Calculations on Nb on Si's site in beta-Si3N4 [P63/m] with DFT-HSE06 yield a shortest Nb–N separation, defect charge -3 of 1.77 Å and a displacement of Nb from the lattice site in charge state -3 of 0.84 Å.